crystal	space group	case	method	remark	result	expt.
In2O3	R3m	-	TM	-	calculated smallest direct gap 0.932 eV	In2O3 (bixbyite, Ia-3): optical gap 3.71 eV
AgGaSSe	R3m	-	r2SCAN+D3(BJ)	without LO-TO splitting	top optical phonon 336 cm⁻¹	-
27R-carborundum	-	-0.8% isotropic strain within the (0001) plane	HSE06	-	calculated band gap 2.89 eV	unstrained SiC (2H, P63mc): band gap 3.2 eV
Ti2Au2C	R-3m	-	LAK	doubtful: it includes the strain energy of another functional's geometry	energy of formation -0.57 eV per atom	-
YPd5Si	P4/mmm	-	r2SCAN	-	density of states within about 0.2 eV of the Fermi level 0.141 states/eV per atom	-
cesium potassium rubidium telluride CsKRb$_2$Te$_2$	P$\bar{3}$m1	-	WC	-	hole mass (harmonic mean over directions) 0.482 m_e	-
lithium monosilicide	P3m1	-	vdW-DF-cx	-	density of states within about 0.2 eV of the Fermi level 0.130 states/eV per atom	-
Mg5Zn2O7	I4/mmm	-	PBEsol	-	hole mass (harmonic mean over directions) 0.836 m_e; shear modulus (Hill average) 108.4 GPa; Young's modulus (Hill average) 267.7 GPa; elastic constant C11 323.0 GPa; elastic constant C12 69.81 GPa	-
Rb$_5$KO$_2$Te	P4/mmm	-	HISS	-	lowest optical phonon at the zone centre (negative if imaginary) 43.39 cm⁻¹	-
AgAl	I41/amd	on the lattice of AgIn	PBEsol	-	mean distance to the nearest neighbour 3.013 Å; mean distance from the Al site to its 12 nearest neighbours 3.037 Å	-
Fe-Ag compound Fe$_4$Ag$_5$	I4/mmm	constrained to the Fe$_4$Pt$_5$ lattice	r2SCAN+rVV10	-	density of states within about 0.2 eV of the Fermi level 0.400 states/eV per atom; spin polarisation near the Fermi level -38.81 %; largest spin moment on one atom 2.875 μB	-
bismuth indium sulfide BiInS$_2$	R3m	-	PET-OMat-S (machine-learned potential)	-	energy of formation -0.34 eV per atom	-
copper platinum fluoride CuPtF$_6$	R$\bar{3}$	-	SevenNet-0 (machine-learned potential)	-	shear modulus (Hill average) 11.23 GPa; Young's modulus (Hill average) 30.22 GPa; elastic constant C11 43.00 GPa; elastic constant C12 19.34 GPa; elastic constant C13 29.50 GPa; elastic constant C33 62.54 GPa	-
Lu-Pd-Ag compound Lu$_2$PdAg	P4/mmm	-	HSE03	-	volume 21.7 Å³ per atom	-
SbNO	P3$_2$	-	r2SCAN+D3(BJ)	-	mean electronic relative permittivity 4.615; long-wavelength refractive index (mean over directions) 2.148	-
Nb-Ta-Mo compound Nb$_4$TaMo$_3$	P4/mmm	-	PET-MAD-S 1.6 (machine-learned potential)	-	lowest optical phonon at the zone centre (negative if imaginary) 56.41 cm⁻¹	-